When GaZnAg2 (space group #25) is calculated with r2SCAN meta-GGA, the volume per atom is 16.4 Å³ per atom.
When Ba15Cu8MnO24 (space group P1) is calculated with r²SCAN+U, the volume per atom is 16.9 Å³ per atom.